According to DD-r²SCANH with spin-orbit coupling, Na2Ga2GeS6 (space group Fdd2) has an energy by which the lowest direct gap exceeds the band gap with the DD-r2SCANH functional of 0.00 eV.